Simulation summary

r²SCAN predicts that the (10-11) surface of Co-Ni compound CoNi4 (space group R-3m) (terminated by Ni over Ni and Co) has a moment within spheres of topmost atoms (Ni) of 0.86 μB and a moment within spheres of topmost atoms (Co) of 2.05 μB.
r²SCAN gives the (10-10) surface of Ti-Co-Ga compound Ti2Co3Ga (space group P-3m1) (terminated by TiCo2Ga over Ti2Co2) a moment within spheres of topmost atoms (Co) of 1.43 μB and a moment within spheres of topmost atoms (Ti) of 0.46 μB.
r²SCAN predicts that the (101) surface of Fe-Ni-Rh-Al compound FeNiRh4Al2 (space group P4/mmm) (terminated by a half layer of FeNi over 2 Rh) has a moment within spheres of topmost atoms (Ni) of 1.08 μB, a moment within spheres of topmost atoms (Fe) of 3.39 μB and a moment within spheres of topmost atoms (Rh) of 0.49 μB.
r2SCAN+U gives the (001) surface of CaV3O8 (calcium vanadium oxide) (space group C2/m) (terminated by a half layer of Ca over O) a moment within spheres of topmost atoms (V) of 0.03 μB.
r²SCAN predicts that the (021) surface of Pu-Co compound Pu3Co (space group Cmcm) (terminated by Pu over PuCo) has a moment within spheres of topmost atoms (Pu) of 5.51 μB and a moment within spheres of topmost atoms (Co) of 1.01 μB.
r²SCAN gives the (0001) surface of NiIrF6 (nickel iridium fluoride) (space group P-31c) (terminated by a half layer of Ni over 3 F) a moment within spheres of topmost atoms (Ni) of 1.69 μB and a moment within spheres of topmost atoms (Ir) of 0.48 μB.
r2SCAN+U gives the (111) surface of double perovskite Ba2NiMoO6 (terminated by a half layer of Ni over BaO3) a moment within spheres of topmost atoms (Ni) of 1.49 μB.
r2SCAN+U predicts that the (110) surface of NiNb2O6 (space group P42/mnm) (ending in 2 O over O) has a moment within spheres of topmost atoms (Ni) of 1.67 μB.
r²SCAN predicts that the (100) surface of FeCuSb (space group P4/nmm) (ending in half a plane of FeCuSb over FeCuSb) has a moment within spheres of topmost atoms (Fe) of 2.93 μB.
r2SCAN+rVV10 gives the (010) surface of Rb2PuCl5 (rubidium plutonium chloride) (space group Pnma) (terminated by Rb over Cl) a moment within spheres of topmost atoms (Pu) of 4.69 μB.
r2SCAN+U gives the (110) surface of W(PO4)F (space group C2/c) (terminated by a half layer of W over F) a moment within spheres of topmost atoms (W) of 1.02 μB.
r²SCAN gives the (010) surface of KCuAlF6 (space group Pnma) (ending in half a plane of F over half a plane of AlF2, half a plane of F and KCuF2) a moment within spheres of topmost atoms (Cu) of 0.76 μB.
r²SCAN gives the (001) surface of gamma-Cu2V2O7 (terminated by a half layer of Cu over O, 2 O and V) a moment within spheres of topmost atoms (Cu) of 0.58 μB.
r²SCAN gives the (110) surface of Ti-W compound Ti3W (space group Fm-3m) (terminated by Ti3W over Ti3W) a moment within spheres of topmost atoms (Ti) of 1.02 μB and a moment within spheres of topmost atoms (W) of 0.41 μB.
r2SCAN+U predicts that the (111) surface of FePO4 (space group Cmcm) (terminated by a half layer of Fe over O) has a moment within spheres of topmost atoms (Fe) of 3.83 μB.
r2SCAN+U predicts that the (100) surface of double perovskite Ba2MnWO6 (terminated by a half layer of Ba over O) has a moment within spheres of topmost atoms (Mn) of 4.03 μB.
r2SCAN+U gives the (100) surface of CaNiVO(PO4)2 (space group Pnma) (terminated by a half layer of O over P, Ca, O, O, a half layer of O and V) a moment within spheres of topmost atoms (V) of 0.80 μB and a moment within spheres of topmost atoms (Ni) of 1.69 μB.
r²SCAN predicts that the (103) surface of T′-phase La2CuO4 (terminated by a half layer of O over O and La) has a moment within spheres of topmost atoms (Cu) of 0.44 μB.
r²SCAN gives the (10-10) surface of B35 CoSn (terminated by a half layer of CoSn over Sn) a moment within spheres of topmost atoms (Co) of 1.29 μB.
r2SCAN+rVV10 predicts that the (10-2) surface of C9H4FeN2O4 (space group P21/c) (terminated by OH over H) has a moment within spheres of topmost atoms (Fe) of 3.33 μB.
r2SCAN+rVV10 predicts that the (331) surface of Cs2TaCl6 (space group Fm-3m) (ending in 2 Cl over CsCl) has a moment within spheres of topmost atoms (Ta) of 0.53 μB.
r²SCAN gives the (001) surface of MnSnSb (space group Fmmm) (ending in half a plane of Sn over Sb) a moment within spheres of topmost atoms (Mn) of 3.84 μB.
r²SCAN gives the (100) surface of V2Si (vanadium silicide) (space group Pnma) (terminated by Si over V) a moment within spheres of topmost atoms (V) of 1.62 μB.
r²SCAN predicts that the (101) surface of CaCoN (space group P42/mmc) (ending in half a plane of Co over Ca) has a moment within spheres of topmost atoms (Co) of 1.75 μB.
r2SCAN+rVV10 gives the (10-1) surface of RbVP2S7 (space group C2) (terminated by S over P, S, S and RbVS) a moment within spheres of topmost atoms (V) of 1.64 μB.
r2SCAN+U predicts that the (10-11) surface of CuCrO2 (copper chromium oxide) (space group P63/mmc) (terminated by a half layer of O over a half layer of CuO, a half layer of Cr, a half layer of CuO, a half layer of O and Cr) has a moment within spheres of topmost atoms (Cr) of 2.37 μB.
r²SCAN predicts that the (10-10) surface of Fe5Ge (iron germanide) (space group P-3m1) (terminated by 2 Fe over FeGe) has a moment within spheres of topmost atoms (Fe) of 2.84 μB.
r2SCAN+U predicts that the (010) surface of Sr2Mn2O5 (strontium manganese oxide) (space group Pbam) (terminated by a half layer of O over O and Mn) has a moment within spheres of topmost atoms (Mn) of 3.14 μB.
r²SCAN gives the (110) surface of La21Mn8C12Bi7 (space group Fm-3m) (ending in 2 Bi over 2 La and 4 La) a moment within spheres of topmost atoms (Mn) of 3.05 μB.
r2SCAN+U predicts that the (100) surface of K2Fe(SO4)F3 (space group Pbcn) (terminated by K over F) has a moment within spheres of topmost atoms (Fe) of 3.98 μB.
r2SCAN+U predicts that the (001) surface of BaFe4InO7 (barium iron indium oxide) (space group P21) (terminated by Fe over O) has a moment within spheres of topmost atoms (Fe) of 3.17 μB.
r²SCAN gives the (210) surface of PuSi (plutonium silicide) (space group Pnma) (terminated by Si over Pu) a moment within spheres of topmost atoms (Pu) of 5.12 μB.